DFT results

crystal; space group; method; remark; mixing energy relative to Mg2C3 and Mg2B3 in the C2/m structure [meV/atom]
Mg2BC2; I4/mmm, No. 139; DFT (PBEsol); doubtful: the cell and its end members may not have kept one structure; -139.4